First-principles data

amorphous HfO2 with 6.7 OH per nm², reaction O-H* + Hf(NMe2)4 → O-Hf(NMe2)3* + HNMe2 (Hf(NMe2)4 = tetrakis(dimethylamido)hafnium) at a full inhibitor layer of octylphosphonic acid (bound by OctPO3H2 + OH* → PC8H17O3* + H* + H2O; 5.0 per nm²), less one molecule per cell,, 1.19 nm² cell | rev-vdW-DF2//r2SCAN+rVV10 (remark: not checked against measurements; from a constrained structure, not a true saddle; one patch of a glass that a learned potential made; the reference layer relaxed to a lower form) | E_TS relative to the separated reactants 5.20 eV | activation energy from the adsorbed state 5.87 eV | TS energy on the inhibited surface relative to that on the uninhibited surface, each at its best site 6.87 eV
bare ruthenium(0001), reaction Ru(tmm)(CO)3 → Ru(tmm)(CO)2* + CO* (Ru(tmm)(CO)3 = tricarbonyl(trimethylenemethane)ruthenium) at a full inhibitor layer of (dimethylamino)dimethyl(octyl)silane (bound by SiMe2(nOct)(NMe2) → SiC12H28N* + ½ H2; 1.9 per nm²), slab cell with a surface area of 1.57 nm² | rev-vdW-DF2//r2SCAN+rVV10 (remark: not checked against measurements; the top may be a constrained point on the way into the layer) | E_TS relative to the separated reactants -0.16 eV | TS energy on the inhibited surface relative to that on the uninhibited surface, each at its best site 3.18 eV